DFT results

Boltzmann equation in r2SCAN gives delafossite LuAgO2 (temperature: 295) a mean lattice thermal conductivity at 295 K by the Boltzmann equation in r2SCAN of 12.56 W/(m K), a lattice thermal conductivity in its worst direction at 295 K by the Boltzmann equation in r2SCAN of 12.08 W/(m K), a ratio of the best direction's lattice thermal conductivity to the worst's at 295 K by the Boltzmann equation in r2SCAN of 1.12, a mean width of the phonons, as a share of their frequency, at 295 K by the Boltzmann equation in r2SCAN of 2.18 % and a share of the lattice thermal conductivity that is tunnelling between modes at 295 K by the Boltzmann equation in r2SCAN of 0.82 %.